First-principles data

optB88-vdW//rev-vdW-DF2 predicts that the reaction Ru(CH2C(CH)CH2)* → Ru* + CH2C(CH)CH2* on Ru(10-11) (remark: this method puts whole depositions too far uphill) has a reaction energy (each species adsorbed separately) of 0.03 eV.
rev-vdW-DF2 gives the surface step MoH<sub>2</sub>* + H* → MoH* + H<sub>2</sub>* on the (110) face of molybdenum (remark: this method puts whole depositions too far uphill) a reaction energy (each species adsorbed separately) of 1.01 eV.